Task: estimate the r²SCAN on r²SCAN+rVV10 geometries result for a C atom (bonded to 3 H and Si; one of 3 alike) of intact adsorbed SiMe3(OMe) on pristine ruthenium (0001) substrate (adsorption density 0.99 nm⁻²).
Answer: Bader charge of C (ground state) -0.72 e and range of the initial-state C 1s shifts over the like atoms (highest less lowest) 0.39 eV